Computed values

With PBEsol on r2SCAN+rVV10 geometries, we obtain for a slab model of the orthorhombic Pca21 ZrO2 (111) surface (free-standing, 5 cation layers) (polar axis c, with 4 H2O taken up on each face and 1 × (H⁺ taken off on the positive face and H⁺ added on the negative face) per 46 Å² cell) (remark: not checked against measurements; some molecules are loosely bound and turn easily; sensitive to the arrangement of H) a vacuum level offset ΔE_vac (positive polar face minus negative polar face) of 0.81 eV. Calculations on a slab model of the orthorhombic Pca21 Hf0.5Zr0.5O2 (111) surface (free-standing, 8 cation layers) (polar axis c, Hf and Zr in alternate planes, with 4 H2O taken up on each face and 1 × (H⁺ taken off on the positive face and H⁺ added on the negative face) per 45 Å² cell) with LDA on r2SCAN+rVV10 geometries (remark: not checked against measurements; some molecules are loosely bound and turn easily; sensitive to the arrangement of H) yield a vacuum level offset ΔE_vac (positive polar face minus negative polar face) of 1.18 eV. With r2SCAN+rVV10, we obtain for a free-standing (111) film of 2 cation layers cut from polar orthorhombic (Pca21) HfO2 (polar axis c, with 1 × (OH⁻ added on the positive face and H⁺ added on the negative face) per 45 Å² cell) (remark: not checked against measurements; sensitive to the arrangement of H) a vacuum level offset ΔE_vac (positive polar face minus negative polar face) of 0.77 eV and an ionisation potential shift relative to the clean slab (measured from the bulk valence band maximum, averaged over the two faces) of -0.38 eV. Calculations on a free-standing (0001) film of 6 cation layers cut from wurtzite (P63mc) AlN (2×2 cell, with 2 × (OH⁻ added on the positive face and H⁺ added on the negative face) per 33 Å² cell) with PBEsol on r2SCAN+rVV10 geometries (remark: not checked against measurements; unsure, as the film's gap is nearly or fully closed in r2SCAN+rVV10; sensitive to the arrangement of H) yield a vacuum level offset ΔE_vac (positive polar face minus negative polar face) of -2.74 eV.